Relaxed structures from a DFT study of the etch step (*Br)(*OH)GaBr2 → the surface without it + GaBr3(g) (GaBr3 leaving; once the site has reacted with 3 HBr) on bare amorphous InGaZnO4

They can include metastable forms, forms that only their symmetry keeps from distorting, and reference structures, such as a clean host or a free molecule. Many lattices were held, and may come from another functional. Learned potentials proposed many of the starting structures, and made any amorphous part.

A slab (1 Br, 12 Ga, 7 H, 12 In, 51 O and 12 Zn atoms), relaxed in r2SCAN+rVV10 with the first 49 atoms held:
95
Lattice="10.829 0 0 0.3179 10.7511 0 0 0 25" pbc="T T F"
H 6.159 1.301 6.038
H 9.985 6.903 6
O 6.706 1.677 6.732
H 1.831 8.44 6.737
O 10.09 6.826 6.95
O 8.868 9.608 7.05
H 6.772 5.285 7.134
O 2.513 8.651 7.381
H 3.297 10.146 7.561
Zn 3.717 7.121 7.902
Zn 6.086 3.032 8.03
O 6.423 4.947 7.963
O 2.601 5.678 8.016
In 7.698 0.346 8.124
Zn 0.766 6.134 8.088
Ga 9.493 8.29 8.071
O 3.888 10.652 8.162
O 5.386 7.717 8.442
O 4.489 2.702 9.114
O 0.259 7.92 9.051
O 1.716 3.176 9.243
Zn 1.709 9.127 9.236
Ga 4.83 9.322 9.173
O 7.258 2.042 9.269
In 2.622 1.39 9.402
H 9.552 5.044 9.396
O 10.501 5.272 9.447
O 6.345 10.305 9.376
O 8.415 7.617 9.45
In 3.377 4.463 9.578
In 6.727 6.307 9.645
O 9.246 10.389 9.787
O 0.994 0.127 9.881
O 3.435 8.629 10.243
In 5.629 1.426 10.6
O 8.09 4.944 10.619
O 4.987 5.459 10.582
Ga 10.218 0.599 10.681
O 9.913 2.411 10.734
Zn 8.079 2.971 10.749
In 10.23 7.105 10.838
In 7.68 9.351 10.783
In 0.573 3.853 10.89
O 3.678 0.929 11.12
O 2.184 5.177 11.183
Zn 4.381 7.154 11.381
O 6.287 7.765 11.385
O 6.467 2.804 11.964
Zn 2.419 8.977 11.968
O 0.567 8.482 11.918
O 6.599 0.095 11.972
O 10.427 5.549 12.209
Zn 5.713 4.577 12.3
O 1.528 2.498 12.414
Ga 8.689 5.011 12.443
O 8.753 8.317 12.4
O 10.002 0.34 12.548
Ga 2.924 1.269 12.807
O 3.187 7.305 12.899
Ga 10.23 9.31 13.075
In 2.376 5.361 13.231
O 7.162 5.715 13.19
Ga 7.076 7.572 13.204
O 8.998 3.383 13.268
O 2.812 10.27 13.294
In 6.407 1.257 13.609
O 4.29 4.603 13.62
In 10.706 2.101 13.654
O 4.351 1.706 13.9
O 5.68 8.592 14.025
Zn 3.816 8.512 14.326
O 1.215 4.621 14.776
O 6.54 2.929 14.93
Ga 4.7 3.308 14.875
O 10.654 9.554 14.881
O 1.417 1.506 15.029
Ga 8.29 3.356 15.034
O 7.915 7.826 15.046
Zn 1.877 10.42 15.058
O 7.511 10.719 15.085
Zn 9.036 0.127 15.4
O 9.443 1.951 15.402
Ga 6.667 9.152 15.493
O 8.924 4.912 15.73
O 2.483 8.734 15.674
Zn 0.822 8.012 15.835
Ga 10.777 5.008 16.141
In 1.986 3.056 16.297
Ga 8.546 6.668 16.317
O 10.447 6.814 16.439
O 3.933 3.346 16.476
O 0.516 3.86 17.385
Br 5.47 9.203 17.437
O 7.824 6.709 17.939
H 7.037 7.261 18.016

A slab (2 Br, 12 Ga, 8 H, 12 In, 51 O and 12 Zn atoms), relaxed in r2SCAN+rVV10 with the first 49 atoms held:
97
Lattice="10.829 0 0 0.3179 10.7511 0 0 0 25" pbc="T T F"
H 6.159 1.301 6.038
H 9.985 6.903 6
O 6.706 1.677 6.732
H 1.831 8.44 6.737
O 10.09 6.826 6.95
O 8.868 9.608 7.05
H 6.772 5.285 7.134
O 2.513 8.651 7.381
H 3.297 10.146 7.561
Zn 3.717 7.121 7.902
Zn 6.086 3.032 8.03
O 6.423 4.947 7.963
O 2.601 5.678 8.016
In 7.698 0.346 8.124
Zn 0.766 6.134 8.088
Ga 9.493 8.29 8.071
O 3.888 10.652 8.162
O 5.386 7.717 8.442
O 4.489 2.702 9.114
O 0.259 7.92 9.051
O 1.716 3.176 9.243
Zn 1.709 9.127 9.236
Ga 4.83 9.322 9.173
O 7.258 2.042 9.269
In 2.622 1.39 9.402
H 9.552 5.044 9.396
O 10.501 5.272 9.447
O 6.345 10.305 9.376
O 8.415 7.617 9.45
In 3.377 4.463 9.578
In 6.727 6.307 9.645
O 9.246 10.389 9.787
O 0.994 0.127 9.881
O 3.435 8.629 10.243
In 5.629 1.426 10.6
O 8.09 4.944 10.619
O 4.987 5.459 10.582
Ga 10.218 0.599 10.681
O 9.913 2.411 10.734
Zn 8.079 2.971 10.749
In 10.23 7.105 10.838
In 7.68 9.351 10.783
In 0.573 3.853 10.89
O 3.678 0.929 11.12
O 2.184 5.177 11.183
Zn 4.381 7.154 11.381
O 6.287 7.765 11.385
O 6.467 2.804 11.964
Zn 2.419 8.977 11.968
O 0.544 8.52 11.878
O 6.566 0.066 11.974
O 10.42 5.557 12.2
Zn 5.724 4.564 12.298
O 1.535 2.442 12.37
O 9.969 0.344 12.522
Ga 8.696 4.998 12.464
O 8.712 8.321 12.486
Ga 2.957 1.243 12.851
O 3.234 7.297 12.921
Ga 7.03 7.579 13.087
Ga 10.234 9.331 13.097
In 2.433 5.341 13.237
O 7.189 5.747 13.244
O 9.042 3.422 13.349
O 2.948 10.197 13.3
In 6.554 1.203 13.639
O 4.347 4.579 13.647
In 10.73 2.046 13.651
O 4.462 1.663 13.871
O 5.796 8.402 14.22
Zn 3.84 8.456 14.407
O 1.269 4.509 14.72
O 10.755 9.544 14.827
O 1.561 1.443 14.898
Ga 4.79 3.242 14.864
O 6.639 2.863 14.962
Zn 1.903 10.334 15.013
O 7.763 10.514 14.954
Ga 8.392 3.325 15.138
O 9.508 1.879 15.39
H 7.118 6.839 15.44
O 7.806 7.502 15.628
Ga 6.759 9.169 15.626
Zn 9.186 0.056 15.831
O 2.526 8.706 15.764
O 9.001 4.845 15.959
Ga 10.926 4.924 16.123
Zn 0.747 8.283 16.243
In 2.086 2.921 16.261
O 4.02 3.282 16.462
O 10.65 6.695 16.59
Ga 8.844 6.495 16.906
O 0.627 3.728 17.346
Br 5.555 9.463 17.517
Br 10.06 9.667 17.867
O 7.975 6.389 18.441
H 7.749 7.25 18.809

A slab (2 Br, 12 Ga, 8 H, 12 In, 51 O and 12 Zn atoms), relaxed in r2SCAN+rVV10 with the first 49 atoms held:
97
Lattice="10.829 0 0 0.3179 10.7511 0 0 0 25" pbc="T T F"
H 6.159 1.301 6.038
H 9.985 6.903 6
O 6.706 1.677 6.732
H 1.831 8.44 6.737
O 10.09 6.826 6.95
O 8.868 9.608 7.05
H 6.772 5.285 7.134
O 2.513 8.651 7.381
H 3.297 10.146 7.561
Zn 3.717 7.121 7.902
Zn 6.086 3.032 8.03
O 6.423 4.947 7.963
O 2.601 5.678 8.016
In 7.698 0.346 8.124
Zn 0.766 6.134 8.088
Ga 9.493 8.29 8.071
O 3.888 10.652 8.162
O 5.386 7.717 8.442
O 4.489 2.702 9.114
O 0.259 7.92 9.051
O 1.716 3.176 9.243
Zn 1.709 9.127 9.236
Ga 4.83 9.322 9.173
O 7.258 2.042 9.269
In 2.622 1.39 9.402
H 9.552 5.044 9.396
O 10.501 5.272 9.447
O 6.345 10.305 9.376
O 8.415 7.617 9.45
In 3.377 4.463 9.578
In 6.727 6.307 9.645
O 9.246 10.389 9.787
O 0.994 0.127 9.881
O 3.435 8.629 10.243
In 5.629 1.426 10.6
O 8.09 4.944 10.619
O 4.987 5.459 10.582
Ga 10.218 0.599 10.681
O 9.913 2.411 10.734
Zn 8.079 2.971 10.749
In 10.23 7.105 10.838
In 7.68 9.351 10.783
In 0.573 3.853 10.89
O 3.678 0.929 11.12
O 2.184 5.177 11.183
Zn 4.381 7.154 11.381
O 6.287 7.765 11.385
O 6.467 2.804 11.964
Zn 2.419 8.977 11.968
O 0.542 8.522 11.876
O 6.565 0.066 11.976
O 10.421 5.558 12.201
Zn 5.723 4.563 12.303
O 1.535 2.444 12.378
O 9.967 0.343 12.521
Ga 8.695 5.003 12.46
O 8.709 8.318 12.491
Ga 2.957 1.242 12.848
O 3.236 7.3 12.92
Ga 7.025 7.578 13.088
Ga 10.231 9.329 13.098
In 2.432 5.346 13.237
O 7.19 5.749 13.246
O 9.032 3.418 13.334
O 2.938 10.202 13.3
In 6.556 1.21 13.638
O 4.343 4.578 13.649
In 10.723 2.043 13.65
O 4.459 1.661 13.871
O 5.798 8.401 14.223
Zn 3.839 8.453 14.413
O 1.262 4.526 14.721
O 10.744 9.54 14.828
O 1.541 1.44 14.916
Ga 4.774 3.238 14.869
O 7.782 10.515 14.945
O 6.629 2.871 14.964
Zn 1.9 10.329 15.018
Ga 8.382 3.338 15.121
O 9.5 1.897 15.387
H 7.013 6.891 15.537
Ga 6.722 9.22 15.631
O 7.718 7.525 15.749
Zn 9.199 0.067 15.831
O 2.513 8.69 15.753
O 8.994 4.866 15.929
Ga 10.918 4.959 16.111
In 2.057 2.927 16.268
Zn 0.737 8.31 16.279
O 3.993 3.292 16.463
O 10.622 6.722 16.612
Ga 8.816 6.494 16.919
O 0.613 3.773 17.351
Br 5.382 9.709 17.38
Br 10.235 9.804 17.885
O 7.943 6.523 18.457
H 8.43 6.126 19.186

A slab (2 Br, 12 Ga, 8 H, 12 In, 51 O and 12 Zn atoms), relaxed in r2SCAN+rVV10 with the first 49 atoms held:
97
Lattice="10.829 0 0 0.3179 10.7511 0 0 0 25" pbc="T T F"
H 6.159 1.301 6.038
H 9.985 6.903 6
O 6.706 1.677 6.732
H 1.831 8.44 6.737
O 10.09 6.826 6.95
O 8.868 9.608 7.05
H 6.772 5.285 7.134
O 2.513 8.651 7.381
H 3.297 10.146 7.561
Zn 3.717 7.121 7.902
Zn 6.086 3.032 8.03
O 6.423 4.947 7.963
O 2.601 5.678 8.016
In 7.698 0.346 8.124
Zn 0.766 6.134 8.088
Ga 9.493 8.29 8.071
O 3.888 10.652 8.162
O 5.386 7.717 8.442
O 4.489 2.702 9.114
O 0.259 7.92 9.051
O 1.716 3.176 9.243
Zn 1.709 9.127 9.236
Ga 4.83 9.322 9.173
O 7.258 2.042 9.269
In 2.622 1.39 9.402
H 9.552 5.044 9.396
O 10.501 5.272 9.447
O 6.345 10.305 9.376
O 8.415 7.617 9.45
In 3.377 4.463 9.578
In 6.727 6.307 9.645
O 9.246 10.389 9.787
O 0.994 0.127 9.881
O 3.435 8.629 10.243
In 5.629 1.426 10.6
O 8.09 4.944 10.619
O 4.987 5.459 10.582
Ga 10.218 0.599 10.681
O 9.913 2.411 10.734
Zn 8.079 2.971 10.749
In 10.23 7.105 10.838
In 7.68 9.351 10.783
In 0.573 3.853 10.89
O 3.678 0.929 11.12
O 2.184 5.177 11.183
Zn 4.381 7.154 11.381
O 6.287 7.765 11.385
O 6.467 2.804 11.964
Zn 2.419 8.977 11.968
O 0.544 8.519 11.876
O 6.561 0.062 11.977
O 10.422 5.558 12.2
Zn 5.725 4.562 12.297
O 1.531 2.437 12.372
O 9.964 0.339 12.519
Ga 8.697 5.001 12.463
O 8.71 8.319 12.487
Ga 2.953 1.239 12.849
O 3.236 7.301 12.921
Ga 7.026 7.582 13.082
Ga 10.234 9.327 13.098
In 2.43 5.35 13.236
O 9.044 3.424 13.345
O 7.195 5.752 13.253
O 2.943 10.197 13.302
O 4.346 4.584 13.643
In 6.541 1.185 13.651
In 10.725 2.035 13.65
O 4.453 1.662 13.873
O 5.798 8.381 14.23
Zn 3.838 8.446 14.422
O 1.26 4.519 14.714
O 10.747 9.543 14.826
O 1.553 1.438 14.906
Ga 4.784 3.244 14.857
O 6.631 2.855 14.964
Zn 1.897 10.326 15.016
O 7.746 10.494 14.971
Ga 8.386 3.319 15.126
O 9.491 1.867 15.377
H 7.148 6.813 15.412
O 7.779 7.489 15.713
Ga 6.736 9.153 15.654
Zn 9.176 0.045 15.834
O 2.506 8.689 15.758
O 8.979 4.838 15.961
Ga 10.912 4.937 16.113
In 2.076 2.931 16.251
Zn 0.725 8.297 16.274
O 4.01 3.31 16.455
O 10.628 6.699 16.599
Ga 8.836 6.474 16.956
O 0.618 3.742 17.336
Br 5.432 9.517 17.461
Br 10.096 9.695 17.874
O 8.17 6.534 18.592
H 7.392 5.982 18.725

A slab (2 Br, 12 Ga, 8 H, 12 In, 51 O and 12 Zn atoms), relaxed in r2SCAN+rVV10 with the first 49 atoms held:
97
Lattice="10.829 0 0 0.3179 10.7511 0 0 0 25" pbc="T T F"
H 6.159 1.301 6.038
H 9.985 6.903 6
O 6.706 1.677 6.732
H 1.831 8.44 6.737
O 10.09 6.826 6.95
O 8.868 9.608 7.05
H 6.772 5.285 7.134
O 2.513 8.651 7.381
H 3.297 10.146 7.561
Zn 3.717 7.121 7.902
Zn 6.086 3.032 8.03
O 6.423 4.947 7.963
O 2.601 5.678 8.016
In 7.698 0.346 8.124
Zn 0.766 6.134 8.088
Ga 9.493 8.29 8.071
O 3.888 10.652 8.162
O 5.386 7.717 8.442
O 4.489 2.702 9.114
O 0.259 7.92 9.051
O 1.716 3.176 9.243
Zn 1.709 9.127 9.236
Ga 4.83 9.322 9.173
O 7.258 2.042 9.269
In 2.622 1.39 9.402
H 9.552 5.044 9.396
O 10.501 5.272 9.447
O 6.345 10.305 9.376
O 8.415 7.617 9.45
In 3.377 4.463 9.578
In 6.727 6.307 9.645
O 9.246 10.389 9.787
O 0.994 0.127 9.881
O 3.435 8.629 10.243
In 5.629 1.426 10.6
O 8.09 4.944 10.619
O 4.987 5.459 10.582
Ga 10.218 0.599 10.681
O 9.913 2.411 10.734
Zn 8.079 2.971 10.749
In 10.23 7.105 10.838
In 7.68 9.351 10.783
In 0.573 3.853 10.89
O 3.678 0.929 11.12
O 2.184 5.177 11.183
Zn 4.381 7.154 11.381
O 6.287 7.765 11.385
O 6.467 2.804 11.964
Zn 2.419 8.977 11.968
O 0.564 8.486 11.885
O 6.578 0.079 11.979
O 10.43 5.548 12.216
Zn 5.712 4.585 12.309
Ga 8.685 5.015 12.44
O 8.761 8.318 12.361
O 1.535 2.634 12.506
O 9.947 0.36 12.555
Ga 2.899 1.325 12.766
O 3.14 7.246 12.887
Ga 10.241 9.313 13.045
O 2.503 10.436 13.139
In 2.324 5.259 13.227
O 7.16 5.721 13.185
Ga 7.068 7.609 13.205
O 9.033 3.421 13.323
In 6.354 1.232 13.6
O 4.247 4.515 13.582
In 10.723 2.063 13.702
O 4.312 1.677 13.912
O 5.673 8.496 14.146
Zn 3.879 7.919 14.548
O 6.529 2.892 14.946
Ga 4.683 3.29 14.893
O 1.215 4.572 14.853
O 7.964 7.806 14.946
O 10.578 9.473 14.865
Ga 8.28 3.345 15.046
Zn 2.12 10.404 15.03
O 7.5 10.724 15.133
O 1.355 1.443 15.151
Zn 9.08 0.095 15.399
O 9.419 1.935 15.434
O 2.499 8.688 15.638
Zn 0.803 8.049 15.791
H 6.693 0.242 15.935
O 8.914 4.838 15.935
Ga 6.382 8.328 15.912
Ga 10.825 4.948 16.241
Ga 8.676 6.668 16.15
Br 4.88 6.351 16.338
In 2 2.982 16.365
O 3.957 3.203 16.514
O 10.506 6.778 16.473
Br 5.428 9.994 17.274
O 7.63 7.518 17.43
O 0.582 3.837 17.502
H 7.18 7.04 18.136

A slab (3 Br, 12 Ga, 9 H, 12 In, 51 O and 12 Zn atoms), relaxed in r2SCAN+rVV10 with the first 49 atoms held:
99
Lattice="10.829 0 0 0.3179 10.7511 0 0 0 25" pbc="T T F"
H 6.159 1.301 6.038
H 9.985 6.903 6
O 6.706 1.677 6.732
H 1.831 8.44 6.737
O 10.09 6.826 6.95
O 8.868 9.608 7.05
H 6.772 5.285 7.134
O 2.513 8.651 7.381
H 3.297 10.146 7.561
Zn 3.717 7.121 7.902
Zn 6.086 3.032 8.03
O 6.423 4.947 7.963
O 2.601 5.678 8.016
In 7.698 0.346 8.124
Zn 0.766 6.134 8.088
Ga 9.493 8.29 8.071
O 3.888 10.652 8.162
O 5.386 7.717 8.442
O 4.489 2.702 9.114
O 0.259 7.92 9.051
O 1.716 3.176 9.243
Zn 1.709 9.127 9.236
Ga 4.83 9.322 9.173
O 7.258 2.042 9.269
In 2.622 1.39 9.402
H 9.552 5.044 9.396
O 10.501 5.272 9.447
O 6.345 10.305 9.376
O 8.415 7.617 9.45
In 3.377 4.463 9.578
In 6.727 6.307 9.645
O 9.246 10.389 9.787
O 0.994 0.127 9.881
O 3.435 8.629 10.243
In 5.629 1.426 10.6
O 8.09 4.944 10.619
O 4.987 5.459 10.582
Ga 10.218 0.599 10.681
O 9.913 2.411 10.734
Zn 8.079 2.971 10.749
In 10.23 7.105 10.838
In 7.68 9.351 10.783
In 0.573 3.853 10.89
O 3.678 0.929 11.12
O 2.184 5.177 11.183
Zn 4.381 7.154 11.381
O 6.287 7.765 11.385
O 6.467 2.804 11.964
Zn 2.419 8.977 11.968
O 0.563 8.515 11.888
O 6.546 0.061 11.963
O 10.421 5.551 12.21
Zn 5.722 4.576 12.298
O 1.557 2.469 12.379
Ga 8.679 5.018 12.436
O 8.759 8.331 12.397
O 10.053 0.358 12.538
Ga 2.969 1.265 12.835
O 3.181 7.294 12.916
Ga 10.225 9.34 13.072
In 2.41 5.324 13.24
O 7.165 5.728 13.2
Ga 7.08 7.601 13.204
O 9.006 3.406 13.286
O 2.922 10.202 13.325
In 6.493 1.205 13.615
In 10.73 2.126 13.633
O 4.283 4.475 13.583
O 4.434 1.636 13.898
O 5.747 8.521 14.176
Zn 3.867 8.529 14.261
H 7.782 9.745 14.725
O 1.224 4.535 14.753
O 10.815 9.544 14.815
O 8.05 10.676 14.767
O 1.53 1.512 14.925
Ga 4.754 3.235 14.88
Zn 1.795 10.417 14.914
O 6.607 2.849 14.974
O 7.945 7.828 15.015
Ga 8.347 3.343 15.055
O 9.583 2.031 15.441
Zn 9.314 0.191 15.84
O 8.982 4.869 15.865
O 2.528 8.81 15.854
Ga 6.272 8.095 15.992
Ga 10.893 4.977 16.168
Ga 8.729 6.675 16.177
In 2.037 2.978 16.296
Br 4.687 6.344 16.344
Zn 0.606 8.417 16.349
O 3.993 3.179 16.488
O 10.554 6.786 16.468
H 3.124 8.969 16.607
Br 5.507 10.031 17.073
O 0.664 3.88 17.441
O 7.522 7.295 17.453
Br 10.553 10.087 17.911
H 7.108 6.701 18.09

A slab (3 Br, 12 Ga, 9 H, 12 In, 51 O and 12 Zn atoms), relaxed in r2SCAN+rVV10 with the first 49 atoms held:
99
Lattice="10.829 0 0 0.3179 10.7511 0 0 0 25" pbc="T T F"
H 6.159 1.301 6.038
H 9.985 6.903 6
O 6.706 1.677 6.732
H 1.831 8.44 6.737
O 10.09 6.826 6.95
O 8.868 9.608 7.05
H 6.772 5.285 7.134
O 2.513 8.651 7.381
H 3.297 10.146 7.561
Zn 3.717 7.121 7.902
Zn 6.086 3.032 8.03
O 6.423 4.947 7.963
O 2.601 5.678 8.016
In 7.698 0.346 8.124
Zn 0.766 6.134 8.088
Ga 9.493 8.29 8.071
O 3.888 10.652 8.162
O 5.386 7.717 8.442
O 4.489 2.702 9.114
O 0.259 7.92 9.051
O 1.716 3.176 9.243
Zn 1.709 9.127 9.236
Ga 4.83 9.322 9.173
O 7.258 2.042 9.269
In 2.622 1.39 9.402
H 9.552 5.044 9.396
O 10.501 5.272 9.447
O 6.345 10.305 9.376
O 8.415 7.617 9.45
In 3.377 4.463 9.578
In 6.727 6.307 9.645
O 9.246 10.389 9.787
O 0.994 0.127 9.881
O 3.435 8.629 10.243
In 5.629 1.426 10.6
O 8.09 4.944 10.619
O 4.987 5.459 10.582
Ga 10.218 0.599 10.681
O 9.913 2.411 10.734
Zn 8.079 2.971 10.749
In 10.23 7.105 10.838
In 7.68 9.351 10.783
In 0.573 3.853 10.89
O 3.678 0.929 11.12
O 2.184 5.177 11.183
Zn 4.381 7.154 11.381
O 6.287 7.765 11.385
O 6.467 2.804 11.964
Zn 2.419 8.977 11.968
O 0.573 8.489 11.88
O 6.771 10.735 12.084
O 10.426 5.541 12.209
Zn 5.672 4.579 12.311
O 8.789 8.294 12.302
Ga 8.689 5 12.431
O 9.894 0.338 12.509
O 1.486 2.557 12.471
Ga 2.898 1.317 12.789
O 3.207 7.27 12.93
Ga 7.132 7.56 13.127
Ga 10.252 9.308 13.069
In 2.312 5.319 13.235
O 7.144 5.701 13.162
O 2.636 10.379 13.18
O 8.975 3.409 13.31
H 5.552 9.496 13.408
In 6.472 1.308 13.61
O 4.204 4.459 13.552
In 10.645 2.001 13.68
O 4.374 1.642 13.882
O 5.646 8.707 13.977
Zn 3.761 7.884 14.706
O 1.17 4.625 14.813
O 7.914 7.907 14.81
O 10.598 9.573 14.825
Ga 4.63 3.25 14.888
O 6.509 2.882 14.997
Zn 2.003 10.358 15.013
O 1.325 1.444 15.079
Ga 8.262 3.407 15.065
O 9.305 1.921 15.368
O 7.5 10.664 15.36
O 2.4 8.681 15.729
Ga 6.6 8.879 15.808
Zn 9.235 0.101 15.888
O 8.83 4.969 15.852
H 6.755 0.462 16.047
Br 5.156 6.453 16.076
Ga 8.596 6.807 16.103
Ga 10.776 5.081 16.176
In 1.881 3.002 16.317
Zn 0.629 8.421 16.289
O 10.408 6.866 16.443
O 3.845 3.224 16.477
Br 5.078 10.074 17.134
O 7.691 7.983 17.269
O 0.447 3.889 17.406
Br 10.527 10.076 17.941
H 7.24 7.732 18.082

A slab (2 Br, 12 Ga, 8 H, 12 In, 51 O and 12 Zn atoms), relaxed in r2SCAN+rVV10 with the first 49 atoms held:
97
Lattice="10.829 0 0 0.3179 10.7511 0 0 0 27.5" pbc="T T F"
H 6.159 1.301 6.038
H 9.985 6.903 6
O 6.706 1.677 6.732
H 1.831 8.44 6.737
O 10.09 6.826 6.95
O 8.868 9.608 7.05
H 6.772 5.285 7.134
O 2.513 8.651 7.381
H 3.297 10.146 7.561
Zn 3.717 7.121 7.902
Zn 6.086 3.032 8.03
O 6.423 4.947 7.963
O 2.601 5.678 8.016
In 7.698 0.346 8.124
Zn 0.766 6.134 8.088
Ga 9.493 8.29 8.071
O 3.888 10.652 8.162
O 5.386 7.717 8.442
O 4.489 2.702 9.114
O 0.259 7.92 9.051
O 1.716 3.176 9.243
Zn 1.709 9.127 9.236
Ga 4.83 9.322 9.173
O 7.258 2.042 9.269
In 2.622 1.39 9.402
H 9.552 5.044 9.396
O 10.501 5.272 9.447
O 6.345 10.305 9.376
O 8.415 7.617 9.45
In 3.377 4.463 9.578
In 6.727 6.307 9.645
O 9.246 10.389 9.787
O 0.994 0.127 9.881
O 3.435 8.629 10.243
In 5.629 1.426 10.6
O 8.09 4.944 10.619
O 4.987 5.459 10.582
Ga 10.218 0.599 10.681
O 9.913 2.411 10.734
Zn 8.079 2.971 10.749
In 10.23 7.105 10.838
In 7.68 9.351 10.783
In 0.573 3.853 10.89
O 3.678 0.929 11.12
O 2.184 5.177 11.183
Zn 4.381 7.154 11.381
O 6.287 7.765 11.385
O 6.467 2.804 11.964
Zn 2.419 8.977 11.968
O 0.565 8.486 11.885
O 6.578 0.078 11.981
O 10.431 5.549 12.215
Zn 5.712 4.584 12.309
Ga 8.685 5.018 12.437
O 8.762 8.317 12.357
O 1.532 2.634 12.503
O 9.944 0.358 12.554
Ga 2.896 1.327 12.764
O 3.142 7.248 12.888
Ga 10.241 9.312 13.043
O 2.5 10.438 13.135
In 2.323 5.264 13.226
O 7.16 5.721 13.185
Ga 7.067 7.608 13.202
O 9.031 3.422 13.318
In 6.347 1.228 13.603
O 4.246 4.517 13.58
In 10.719 2.064 13.698
O 4.307 1.68 13.911
O 5.672 8.498 14.142
Zn 3.879 7.919 14.554
O 1.214 4.575 14.849
O 6.525 2.892 14.944
Ga 4.679 3.294 14.891
O 7.966 7.809 14.939
O 10.581 9.476 14.864
Ga 8.276 3.347 15.039
Zn 2.107 10.401 15.022
O 1.347 1.443 15.148
O 7.494 10.721 15.141
Zn 9.077 0.093 15.396
O 9.411 1.933 15.427
O 2.496 8.689 15.638
Zn 0.802 8.047 15.799
H 6.694 0.251 15.943
O 8.911 4.843 15.923
Ga 6.386 8.341 15.906
Ga 8.672 6.672 16.147
Ga 10.821 4.95 16.234
Br 4.886 6.353 16.338
In 1.996 2.98 16.361
O 3.952 3.205 16.512
O 10.502 6.778 16.476
Br 5.412 9.996 17.269
O 7.628 7.533 17.423
O 0.575 3.836 17.494
H 7.17 7.058 18.127

A slab (3 Br, 12 Ga, 9 H, 12 In, 51 O and 12 Zn atoms), relaxed in r2SCAN+rVV10 with the first 49 atoms held:
99
Lattice="10.829 0 0 0.3179 10.7511 0 0 0 27.5" pbc="T T F"
H 6.159 1.301 6.038
H 9.985 6.903 6
O 6.706 1.677 6.732
H 1.831 8.44 6.737
O 10.09 6.826 6.95
O 8.868 9.608 7.05
H 6.772 5.285 7.134
O 2.513 8.651 7.381
H 3.297 10.146 7.561
Zn 3.717 7.121 7.902
Zn 6.086 3.032 8.03
O 6.423 4.947 7.963
O 2.601 5.678 8.016
In 7.698 0.346 8.124
Zn 0.766 6.134 8.088
Ga 9.493 8.29 8.071
O 3.888 10.652 8.162
O 5.386 7.717 8.442
O 4.489 2.702 9.114
O 0.259 7.92 9.051
O 1.716 3.176 9.243
Zn 1.709 9.127 9.236
Ga 4.83 9.322 9.173
O 7.258 2.042 9.269
In 2.622 1.39 9.402
H 9.552 5.044 9.396
O 10.501 5.272 9.447
O 6.345 10.305 9.376
O 8.415 7.617 9.45
In 3.377 4.463 9.578
In 6.727 6.307 9.645
O 9.246 10.389 9.787
O 0.994 0.127 9.881
O 3.435 8.629 10.243
In 5.629 1.426 10.6
O 8.09 4.944 10.619
O 4.987 5.459 10.582
Ga 10.218 0.599 10.681
O 9.913 2.411 10.734
Zn 8.079 2.971 10.749
In 10.23 7.105 10.838
In 7.68 9.351 10.783
In 0.573 3.853 10.89
O 3.678 0.929 11.12
O 2.184 5.177 11.183
Zn 4.381 7.154 11.381
O 6.287 7.765 11.385
O 6.467 2.804 11.964
Zn 2.419 8.977 11.968
O 0.582 8.462 11.916
O 6.427 0.004 12.013
O 10.423 5.547 12.215
Zn 5.698 4.584 12.323
O 8.787 8.319 12.322
Ga 8.675 5.025 12.436
O 9.94 0.341 12.539
O 1.498 2.583 12.473
Ga 2.884 1.319 12.766
O 3.197 7.291 12.933
Ga 10.244 9.302 13.06
H 5.494 9.399 13.065
In 2.331 5.344 13.228
O 7.145 5.732 13.185
Ga 7.108 7.619 13.23
O 2.608 10.389 13.187
O 8.995 3.412 13.292
In 6.368 1.255 13.615
O 4.227 4.518 13.59
In 10.671 2.06 13.676
O 5.615 8.761 13.791
O 4.308 1.669 13.895
Zn 3.934 8.14 14.572
O 1.203 4.673 14.837
O 6.497 2.928 14.929
Ga 4.636 3.26 14.886
O 7.91 7.95 14.879
O 10.653 9.548 14.864
Ga 8.251 3.364 15.029
H 7.22 9.766 14.989
Zn 1.998 10.431 15.028
O 7.506 10.7 15.049
O 1.323 1.497 15.114
Zn 9.027 0.083 15.407
O 9.363 1.933 15.403
O 2.502 8.742 15.689
O 8.859 4.918 15.811
Zn 0.812 8.062 15.812
Ga 8.548 6.763 16
Br 4.88 6.322 16.085
Ga 10.745 5.045 16.171
In 1.919 3.059 16.337
O 10.399 6.865 16.409
O 3.884 3.204 16.497
O 0.476 3.919 17.436
Br 5.544 9.783 17.559
O 7.674 7.042 17.665
Ga 5.827 7.549 17.903
H 7.965 6.483 18.398
Br 5.318 6.621 19.92
